DD-PBE0 on HSE06 geometries run on Si, point defect Tl_{Si}, charge 0, spin 1/2, about C3v symmetry, nucleus: Si with 4 Si at 2.33 to 2.36 Å, 2.33 Å from the atom with the most spin, mean of 3 alike (remark: probably depends on the cell's size; the isotropic part lacks core polarization) finished: Si-29 contact hyperfine constant = 3.32 MHz, anisotropic ²⁹Si hyperfine constant b (A∥ = a + 2b) = -2.39 MHz